First-principles data

Crystal; Space group; System; Method; Result
MgPb2I6; C2/m; +3% uniaxial strain along [010]; r2SCAN+D3(BJ); "largest Mg–ligand distance in the first coordination shell 3.035 Å; mean lateral strain ε_lat -0.861 %"
Mg₃Te₂S; No. 9; (001)-plane biaxial strain: -0.75%; r2SCAN; "largest Mg–ligand distance in the first coordination shell 2.800 Å; strain perpendicular to the (001) plane 0.574 %"
BaMg2O3; Immm; at 8 GPa; r2SCAN; "largest Mg–ligand distance in the first coordination shell 2.062 Å; dilatation ΔV/V -5.766 %"
Mg2NiO3; Immm; -1% uniaxial strain along [100]; HSE06; "largest Mg–ligand distance in the first coordination shell 2.100 Å; mean lateral strain ε_lat 0.214 %"
Mg₆SO₃Se₂; No. 1; (100)-plane biaxial strain: +2%; r2SCAN; "largest Mg–ligand distance in the first coordination shell 2.241 Å; strain perpendicular to the (100) plane -1.370 %"